Calculated properties

Formula & Symmetry & System & Functional & Remark & Result \\
\hline
PdV$_{8}$ & I4/mmm & under 3 GPa & DFT-PBEsol & - & lowest optical phonon at the zone centre (negative if imaginary) 149.3 cm⁻¹ \\
CaCl$_{2}$I$_{2}$Rb$_{2}$ & I4/mmm & - & MACE-MPA-0 (machine-learned potential) & - & lowest optical phonon at the zone centre (negative if imaginary) 32.07 cm⁻¹ \\
ordered LaHg$_{0.75}$Zn$_{0.25}$ & P4/mmm & under 8 GPa & PET-OMat-S (machine-learned potential) & - & lowest optical phonon at the zone centre (negative if imaginary) 44.99 cm⁻¹ \\
NiTe & R-3m & uniaxially strained by +2% along [1-100] & rVV10 & - & lowest optical phonon at the zone centre (negative if imaginary) 71.97 cm⁻¹ \\
CH5NO2 & Pc & - & BEEF-vdW & - & lowest optical phonon at the zone centre (negative if imaginary) 57.46 cm⁻¹ \\
1T-PtS2 & P-3m1 & +2.25% shear strain between [1-100] and [0001] & r²SCAN+D3(BJ) & - & lowest optical phonon at the zone centre (negative if imaginary) 305.6 cm⁻¹ \\
EuFLiS & P4/nmm & - & SevenNet-l3i5 (machine-learned potential) & - & lowest optical phonon at the zone centre (negative if imaginary) 71.51 cm⁻¹ \\
W4Si3Ge5 & Imm2 & at 10 GPa & DFT-PBEsol & - & lowest optical phonon at the zone centre (negative if imaginary) 128.1 cm⁻¹ \\
Bi$_{4}$CsKMg$_{4}$Rb$_{2}$ & I4mm & - & DFT-r2SCAN & - & lowest optical phonon at the zone centre (negative if imaginary) 50.22 cm⁻¹ \\
Cd$_{5}$S$_{5}$SnTe & P3m1 & - & MACE-MPA-0 (machine-learned potential) & - & lowest optical phonon at the zone centre (negative if imaginary) 13.32 cm⁻¹ \\
thortveitite-type In2Ge2O7 & C2/m & +1.5% biaxial strain in the (001) plane & DFT-r2SCAN & - & lowest optical phonon at the zone centre (negative if imaginary) 36.94 cm⁻¹; mean electronic relative permittivity 3.612; long-wavelength refractive index (mean over directions) 1.900 \\
Al$_{5}$As$_{3}$PSb & R3m & - & PET-OMat-S+D3(BJ) (machine-learned potential) & - & lowest optical phonon at the zone centre (negative if imaginary) 41.61 cm⁻¹ \\
3R-MoS$_{2}$ & R3m & under 4 GPa & DFT (LDA) & - & lowest optical phonon at the zone centre (negative if imaginary) 300.3 cm⁻¹ \\
1T-SiTe$_{2}$ & - & uniaxially strained by -1% along [11-20] & optB88-vdW & - & lowest optical phonon at the zone centre (negative if imaginary) 84.51 cm⁻¹ \\
cubic TeZn & - & [001]–[110] shear strain: +3% & DFT-PBEsol & - & lowest optical phonon at the zone centre (negative if imaginary) 183.1 cm⁻¹ \\
Pb$_{3}$Se$_{5}$Sn$_{2}$ & R-3m & - & DFT-r2SCAN & - & lowest optical phonon at the zone centre (negative if imaginary) -35.72 cm⁻¹ \\
GaLi$_{3}$ & Fm-3m & -3.6% equibiaxial strain in (110), other strain components zero & DFT (LDA) & - & lowest optical phonon at the zone centre (negative if imaginary) 239.5 cm⁻¹ \\
S$_{2}$Sn & Fd-3m & [001]–[110] shear strain: +3.6% & DFT-PBEsol & - & lowest optical phonon at the zone centre (negative if imaginary) 55.33 cm⁻¹ \\
HfN$_{3}$Sc$_{2}$ & Immm & - & HSE12s & - & lowest optical phonon at the zone centre (negative if imaginary) 191.5 cm⁻¹ \\
I$_{6}$SrTh & R-3 & - & SG4 & - & lowest optical phonon at the zone centre (negative if imaginary) 25.19 cm⁻¹ \\
Tl3InP2Bi2 & C2 & - & DFT-r2SCAN & doubtful: differences from other cells or methods may come from unequal k-meshes, smearings or other settings & lowest optical phonon at the zone centre (negative if imaginary) 15.31 cm⁻¹ \\
ordered LaP$_{0.5}$Sb$_{0.5}$ & P4/mmm & - & DFT-HSE06 & - & lowest optical phonon at the zone centre (negative if imaginary) 62.61 cm⁻¹ \\
wurtzite InN & - & - & PET-OMAD-S (machine-learned potential) & - & lowest optical phonon at the zone centre (negative if imaginary) 78.97 cm⁻¹ \\
Ge$_{2}$O$_{8}$TaY & I-4 & - & DFT-r2SCAN & - & lowest optical phonon at the zone centre (negative if imaginary) 148.4 cm⁻¹; mean lattice thermal conductivity at 300 K 7.724 W/(m K); lattice thermal conductivity across the c axis at 300 K 8.915 W/(m K); lattice thermal conductivity along the c axis at 300 K 5.343 W/(m K); mean lattice thermal conductivity at 300 K with a single isotope of each element 7.769 W/(m K) \\